DFT results

Formula  Case  Theory  Remark  Energy with respect to 0.5 SrZrO3 + 0.5 BaZrO3 in their perovskite phases [meV per formula unit]
perovskite-type SrZrO3/BaZrO3 superlattice with (110) interfaces  alternating layers 1 and 1 cation planes thick, mechanically free  PBEsol  not checked against measurements  50.6